Computed values

Within HSE06 hybrid DFT, YInTe2 [R-3m] is found to have a calculated band gap E_g of 0.28 eV.